DFT results

crystal	symmetry	functional	smallest first-neighbour distance of tantalum [Å]	largest Ta–ligand distance in the first coordination shell [Å]
TaTiS2Se2	C2/m	PBE+D3(BJ)	2.462	2.573